Computed values

1. HfSnS₂Se₂, freestanding sheet, uniaxial strain of +1.5% in the sheet plane, transverse to the shortest primitive vector: HSE (remark: doubtful) ionization energy 6.29 eV
2. SnPtS₄ (P2/m, No. 10), (001)-plane biaxial strain: -2.25%: PBE+D3(BJ) V/N 19.3 Å³/atom